Simulation summary

| crystal | space group | method | remark | relative energy vs. the C2/m polymorph [meV/atom] |
|---|---|---|---|---|
| TiO2 | Pnma, #62 | DFT-LDA | doubtful: it includes the strain energy of another functional's geometry | 88.90 |